Crystal & Space group & Theory & Remark & Energy of formation [eV per atom] \\
\hline
Sc$_2$BiSbTe$_6$ & Cm & rVV10 & - & -0.67 \\
Pb$_6$Si$_3$C & I$\bar{4}$m2 & SCAN & doubtful: it includes the strain energy of another functional's geometry & 0.54 \\